First-principles data

Calculations on Na2Cd3Se4 (P-43m, #215) with PBE+D3(BJ) yield an electron effective mass of 0.12 m_e.